Q: What does r²SCAN+rVV10 give for a gain peak (mostly the antisymmetric C-H stretch of CH3 bonded to O) in the infrared difference spectrum (after less before, reacting groups only, field normal to the surface, 20 cm-1 line width) of the step O-H* + Hf(MeCp)2Me(OMe) → O-Hf(MeCp)Me(OMe)* + MeCpH on α-cristobalite SiO₂(101) surface with 4.9 single silanol groups per nm² (cell area 1.6 nm²) (remark: such values missed their lab check in r2SCAN+rVV10; the product may have lower forms)?
A: The ω_harm is 3062 1/cm.